DFT results

According to DFT (PBE), a Bi_Si center in 3C-silicon carbide (1 in every 27 substituted) (remark: doubtful) has a substitution energy E_sub of 5.77 eV.
At the PET-OMat-S (machine-learned potential) level, a W_Ti center in orthorhombic TiTaC₂ (Pmmn, #59) (1 in every 8 substituted) shows a substitution energy E_sub of 2.01 eV.
According to PET-MAD-S 1.6 (machine-learned potential), a P_Ge center (site 5 of 9) in trigonal Ge₃Si (P3m1, #156) (1 in every 27 substituted) has a substitution energy E_sub of 0.33 eV.
According to r2SCAN meta-GGA, Ag substituting for Ni in NiB (Cmcm) (1 in 12) has a substitution energy E_sub of 3.28 eV.
At the DFT-LDA level, a P_Se center in hexagonal SnSSe (P6₃mc, #186) (biaxially strained by +0.75% in the ordered crystal's own (0001) plane, 1 out of 8) (remark: doubtful: it includes the strain energy of another functional's geometry) shows a substitution energy E_sub of 1.83 eV.
According to LAK, a Cd_Al center in hexagonal SrAlSi (P6̄m2, #187) (1 in every 8 substituted) (remark: doubtful: it includes the strain energy of another functional's geometry) has a substitution energy E_sub of 0.34 eV.
According to MS2, Si substituting for Al in Ga2AlAsSb2 (Imm2) (1 in 5) (remark: doubtful: it includes the strain energy of another functional's geometry) has a substitution energy E_sub of 2.03 eV.
According to r2SCAN meta-GGA, V substituting for Ti (site 7 of 7) in HfTi7Si8 (Pm) (1 in 14) has a substitution energy E_sub of 0.86 eV.